intragranular diffusion of C in bulk Rh
functional: DFT-r2SCAN
remark: this method missed its lab check
sum of migration energy and any defect formation energy: 1.61 eV

vacuum-separated HfO2 (011) slab containing 6 cation planes and constructed from the non-centrosymmetric orthorhombic structure (space group Pca2_1), polar axis along c, 3 H2O adsorbed on each surface and 1 H⁺ transferred from the positive to the negative surface per 37 Å² cell
functional: r2SCAN+rVV10
remark: not checked against measurements
average bond length of H2O coordinated to 1 cation on the positively polarized surface: 2.16 Å
average Bader charge of H2O coordinated to 1 cation on the positively polarized surface: 0.01 e

ordered Hf0.5Zr0.5O2 (space group #4), substitutional La impurity at the Hf site, ordered phase of the alloy
functional: r2SCAN with HSE06 band edges
remark: a further charge may be stable; this method missed its lab check
q_max (stable charge states): 1 e
lowest thermodynamically stable charge state: -1 e

borophosphosilicate glass with three B and two P to 14 Si (modelled as Si28B6P4O75), one NO molecule, at one cell's bottleneck, in a ring of 4 Si, 1 B, 2 P and 7 O atoms, centred 1.88 Å from the nearest atom of the undisturbed glass, closest contact N to O 2.33 Å
functional: r2SCAN on r2SCAN+rVV10 geometries
remark: not checked against measurements; the glass is a bond-switching model; the search can miss sites where the gas takes an electron or reacts
overall permeation barrier along the optimal minimum-energy path (MEP) through the glass, referenced to the isolated gas species: 1.21 eV
diffusion barrier (highest point on the lowest-barrier path through the glass, relative to the lowest-energy site): 1.36 eV

O in-diffusion at Al-terminated RuAl(100), 1.4 O/nm², most stable site at depth ≤ 2.15 Å → most stable site at 2.15–4.3 Å depth
functional: r2SCAN+rVV10 + harmonic transition-state theory on rescaled rev-vdW-DF2 geometries and vibrations
remark: not checked against measurements
lg(k/s⁻¹) at 200 °C: -0.3
lg(k/s⁻¹) at 300 °C: 2.0
lg(k/s⁻¹) at 400 °C: 3.6

wurtzite CoO(0001) with 5.7 bridging OH per nm² (a model of native cobalt oxide), reaction HfCl4 → HfCl3* + Cl* at a full inhibitor layer of acetylacetone (enol) (bound by Hacac + OH* → C5H7O2* + H2O; 2.8 per nm²), supercell area 1.40 nm², p_gas = 10 Pa
functional: transition-state theory on optB88-vdW//r2SCAN+rVV10
remark: not checked against measurements; an unconfirmed saddle; other bonds change too; the product can fall back, so it assumes a further step that takes 1 s; this method nearly closes the oxide's gap; with estimated vibrations
lg(r_net / s⁻¹) per site, competing pathways excluded, T = 150 °C: 4.0
lg(r_net / s⁻¹) per site, competing pathways excluded, T = 250 °C: 3.7
lg(r_net / s⁻¹) per site, competing pathways excluded, T = 350 °C: 3.4

orthorhombic tritantalum pentanitride, substitutional Fe impurity at the Ta site, 4c Wyckoff site, 6 N neighbors, mean distance 2.08 Å
functional: r2SCAN with HSE06 band edges
remark: a further charge may be stable; a charge may not be stable; this method missed its lab check
lowest thermodynamically stable charge state: -3 e

glassy InGaZnO4, Ga atom (neighbours O at 1.86, 1.89, 1.89, 1.98 and 2.18 Å; nearest metal Zn at 2.91 Å; 4.01 Å from the defect) at interstitial H (charge 0; as H on metal; nearest metals Zn at 1.7 Å, Ga at 2.4 Å, In at 2.7 Å, Zn at 2.8 Å and Ga at 2.9 Å)
functional: LAK on r2SCAN geometries
remark: a learned potential made the glass; the structure isn't a minimum in HSE06; this form is never the stable one in HSE06
atomic s spin population ρs in the PAW sphere: -0.002 electrons
p-orbital spin population in the atom's PAW sphere: 0.000 electrons
spin-up minus spin-down d occupation in the atom's PAW sphere: 0.001 electrons

N vacancy close to the interface between SiO2 and the underlying Si3N4, with the Fermi level at the a-Si3N4 VBM and N2 molecules as reference state, 1.1 Å into a-SiO2 from interface 1, 3 silicon neighbors
functional: DFT-HSE06
remark: one site in one model; probably a metastable form; not checked against measurements
formation energy for a defect charge of 0: 4.12 eV

regular O atom near the a-Al2O3/a-InGa3Zn2O8 interface, 3.1 Å into the amorphous Al2O3 from interface 2, total charge +1, reaction: O-H → H on another O, sought towards the channel's middle
functional: r2SCAN + harmonic transition-state theory
remark: one path at one site in one model; only H's modes are counted; no tunnelling; not checked against measurements
ratio of reverse rate constants for H and D, kr(H)/kr(D), at 125 °C: 3.6
ratio of reverse rate constants for H and D, kr(H)/kr(D), at 400 °C: 2.3

a stack of pseudomorphic Si0.75Ge0.25 on Si(001), interface 2
functional: DFT-HSE06
remark: this method missed its lab check
valence band offset (VBM of Si0.75Ge0.25 less that of Si): 0.26 eV

wurtzite Al0.75Sc0.25N doped with 16.7% Ga on the cation sites, (0001) layer biaxially strained by -1%, one quasi-random Al28Sc12Ga8N48 structure, one polar domain
functional: r2SCAN+rVV10
remark: not checked against measurements
elastic constant C11: 336 GPa
elastic constant C12: 156 GPa
elastic constant C13: 130 GPa
elastic constant C33: 285 GPa
elastic constant C44: 94 GPa

Co(CH2CHCH2)(CO)3(ads) on CoSi(100) with Co/Si termination
functional: r2SCAN+rVV10//rev-vdW-DF2
remark: the same calculation in rev-vdW-DF2 missed its lab check on binding energies; the energy of spin polarization is rev-vdW-DF2's; some starts fell apart, so it may be short-lived; the slab's lower magnetic state isn't used
free energy of adsorption with harmonic vibrational contributions at 200 °C and 10 Pa: -0.81 eV
free energy of adsorption with harmonic vibrational contributions at 300 °C and 10 Pa: -0.50 eV
free energy of adsorption with harmonic vibrational contributions at 400 °C and 10 Pa: -0.18 eV

H-terminated Ge(100)-(2×1) (one H per dimer atom), band of the rock of CH3 bonded to C (the 2nd highest in wavenumber of 4 such; 3 modes per cell) at the reacting site after the step Ge-H* + Hf(NEtMe)4 → Ge-Hf(NEtMe)3* + HNEtMe, 1.3 nm² supercell
functional: r2SCAN+rVV10
remark: the product may have lower forms
mean harmonic wavenumber weighted by IR intensity: 900 1/cm
harmonic wavenumber with deuterium substituted for hydrogen: 737 1/cm

Ru(cyclo[CCH2CH2CHCHCH2CH2CH])(CO)3 surface species on (0001)-oriented ruthenium
functional: r2SCAN+rVV10//rev-vdW-DF2
remark: the same calculation in rev-vdW-DF2 missed its lab check; a ligand is bound by another atom than usual
ΔE_form (ref. Ru(s), CH4(g), H2O(g), H2(g)): 11.16 eV

gaseous NiI, name: nickel monoiodide
functional: ωB97M-V//ωB97X-D3(BJ)
I 5p component of the MO emptied upon vertical ionization: 67 %
Ni 3d component of the MO emptied upon vertical ionization: 32 %
r_rms of the orbital vacated on vertical ionisation: 1.7 Å

the gas-phase reaction Al(CH3CH(CH3)O)(CH3)2 + Si(OCH3)(OSiH3)3 → Al(OSi(OSiH3)3)(CH3CH(CH3)O)(CH3) + C2H6, second reactant: a molecular model of a methoxy group; surface modeled: silica
functional: ωB97X-D3(BJ)
reacting Al-C bond length in reactant 1: 1.95 Å
Al–C Mayer bond order in the first reactant (reacting bond): 1.08
Hirshfeld atomic charge on aluminum in reactant 1: 0.61 e
separation between the C and O atoms of the second reactant's reacting bond: 1.42 Å
Mayer bond order of the reacting C-O bond in the second reactant: 0.87
Hirshfeld (stockholder) charge of carbon in the second reactant: -0.02 e

bare Mo(110), MoO2Cl2 adsorbed on a full inhibitor layer of methanesulfonic acid (bound by MeSO3H → CH3SO3* + ½ H2; 5.9 per nm²), less one molecule per cell,, 1.54 nm² cell
functional: transition-state theory on rev-vdW-DF2//r2SCAN+rVV10
remark: not checked against measurements; the reference layer relaxed to a lower form; with estimated vibrations
Arrhenius activation energy for molecular desorption (400 °C): 1.02 eV
log10 of the rate constant for non-dissociative desorption in s⁻¹ at 250 °C: 8.3
log10 of the rate constant for non-dissociative desorption in s⁻¹ at 400 °C: 10.5
log10 of the rate constant for non-dissociative desorption in s⁻¹ at 550 °C: 11.9

the gas-phase ion-pair formation e⁻ + Mo(PF3)4 → Mo(PF3)3⁺ + PF3⁻ + e⁻
functional: ωB97M-V//ωB97X-D3(BJ)
remark: not checked against measurements
0 K thermochemical limit for the reaction: 9.76 eV

isolated tantalum atom on a free-standing hexagonal BN monolayer with a divacancy
functional: r2SCAN+rVV10
remark: this method missed its lab check
binding energy at the most stable site, relative to the free atom (positive = bound): 10.37 eV
relative energy of the permeation transition state (reference: isolated atom): -9.45 eV
energy at the most stable site relative to bulk Ta: -2.07 eV
energy change on moving one Ta atom from the bulk to the transition state for crossing the sheet: -1.15 eV
relative energy of the deepest site (zero: adatom on pristine sheet): -9.57 eV
energy relative to an adatom on the pristine sheet at the transition state for passing through: -8.65 eV

amorphous gallium zinc oxide with an atomic Ga:Zn ratio of 5:1, O atom (bonded to 3 Ga; 3.48 Å from the defect) at an O vacancy (charge +2; the missing O was bonded to 1 Ga and 2 Zn; nearest metals Ga at 2.3 Å, Zn at 2.9 Å, Ga at 2.9 Å, Zn at 2.9 Å and Ga at 3.3 Å)
functional: DFT-r2SCAN
remark: such values missed their lab check; a learned potential made the glass
¹⁷O QCC (C_Q): 5.48 MHz
electric-field-gradient (EFG) asymmetry η: 0.89

copper (space group #225), W_Cu-H_i pair, cell with 108 lattice sites, defect–defect distance 4.04 Å, 1 bridging host atom, H 6-fold coordinated to Cu
functional: DFT-r2SCAN
closest H-Cu contact: 1.81 Å

Cu atom inserted into amorphous HfSiO4, energetically preferred site of each cell, arithmetic mean over cells
functional: HSE06 on r2SCAN geometries
remark: not checked against measurements; a learned potential made the glass
(2+/1+) CTL above the VBM: 2.04 eV

cluster of 2 ruthenium atoms on the (101) face of α-cristobalite SiO2 bearing 4.9 NH2 groups per square nanometer, most stable isomer not lying flat on the surface
functional: r2SCAN+rVV10
remark: the surface is metastable, as it has a lower form
min. d(Ru–Ru), intracluster: 2.18 Å
min. distance to a surface nitrogen atom: 2.16 Å
net Bader charge of the cluster: -0.10 e
net spin magnetisation of the cluster by Hirshfeld partitioning: 4.0 Bohr magnetons
E_adh (vs. isolated cluster at its as-adsorbed geometry, positive if bound): 2.10 eV